Computed values

| formula | space group | case | functional | result |
|---|---|---|---|---|
| Ca₂NI | R3̄m, rhombohedral | - | DFT-HSE06 | calculated VBM–CBM gap 3.34 eV |
| Mn₂NbSb₃ | P6₃/mcm, hexagonal | - | DFT-r2SCAN | E_form -0.20 eV atom⁻¹ |
| hafnium germanate | I4₁/a, tetragonal | - | DFT-r2SCAN | calculated density 8.44 g/cm3; ΔE vs. competing phases -18 meV atom⁻¹; cohesive energy per atom 6.43 eV atom⁻¹ |
| Nd2N | R-3m | - | optB86b-vdW | calculated density 7.04 g/cm3; ΔE vs. competing phases 63 meV atom⁻¹; electronic DOS g(E_F) 0.71 per eV per atom |
| OsBe3 | Pmmn | - | DFT-r2SCAN | total magnetic moment per atom 0.00 μB/atom |
| IrRhTe₄ | Pmn2₁, orthorhombic | - | DFT-r2SCAN | total magnetic moment per atom 0.00 μB/atom |
| cubic perovskite NiAgF₃ | - | start: HSE06 | spin-polarised G0W0@HSE06 | height of the lowest empty d state above the conduction band bottom from one-shot GW on top of HSE06 3.43 eV |
| Mo₂Ta₃Zr₆C₉ | I4/mmm, tetragonal | - | DFT-r2SCAN | E_form -0.72 eV atom⁻¹ |
| NaCs₃S | Pm3̄m, cubic | - | DFT-PBE | calculated E_g^dir 0.65 eV |
| Mn₄Sb₃As | P6₃/mmc, hexagonal | - | DFT-r2SCAN | E_form -0.25 eV atom⁻¹ |
| Sn₄PdK₄ | C2/c, monoclinic | - | DFT-HSE06 | calculated VBM–CBM gap 0.94 eV |
| Fe₃NiNa₄O₈ | C2/m, monoclinic | - | DFT-r2SCAN | E_form -1.65 eV atom⁻¹ |